Computed values

Task: estimate the PBE result for orthorhombic ordered Hf0.25Ti0.75Si2 [Amm2] (-2% biaxial strain in the (100) plane).
Answer: volume 14.5 Å³ per atom

Task: estimate the RPBE result for a sheet of WS2.
Answer: theoretical smallest direct gap 1.746 eV

Q: What does PBE give for orthorhombic ordered SrZr0.5Ti0.5O3 [Amm2] (started as Amm2) (remark: doubtful)?
A: The hole mass (harmonic mean over directions) is 1.431 m_e.

Task: estimate the PBE result for SnC7 [P-43m].
Answer: lowest optical phonon at the zone centre (negative if imaginary) 303.2 cm⁻¹